Calculated properties

Compound & Method & Remark & Activation barrier from the adsorbed reactant [eV] \\
\hline
CHCHO(ads) → HCO(ads) + CH(ads) on Rh(111) & optB88-vdW//rev-vdW-DF2 & the same calculation in rev-vdW-DF2 missed its lab check & 0.64 \\